First-principles data

r2SCAN+rVV10 predicts that a slab model of the orthorhombic Pca21 HfO$_2$ (001) surface (free-standing, 6 cation layers) (polar axis c, 1×2 cell, with 3 × (F⁻ added on the positive face and O replaced by F on the negative face) per 52 Å² cell) (remark: not checked against measurements; it may have no barrier to the lower form; only metastable) has a polar displacement in the film's middle as a share of the bulk's (along the bulk's direction) of 164 %, a polar displacement of the cations relative to the anions in the film's middle (in-plane magnitude) of 0.037 Å and a polar displacement of the cations relative to the anions in the film's middle (toward the positive face) of 0.470 Å.

r2SCAN+rVV10 gives a slab model of the orthorhombic Pca21 ZrO$_2$ (101) surface (free-standing, 4 cation layers) (polar axis c, with 1 × (F⁻ added on the positive face and O replaced by F on the negative face) per 37 Å² cell) (remark: not checked against measurements) a polar displacement in the film's middle as a share of the bulk's (along the bulk's direction) of 96 %, a polar displacement of the cations relative to the anions in the film's middle (in-plane magnitude) of 0.171 Å and a polar displacement of the cations relative to the anions in the film's middle (toward the positive face) of 0.223 Å.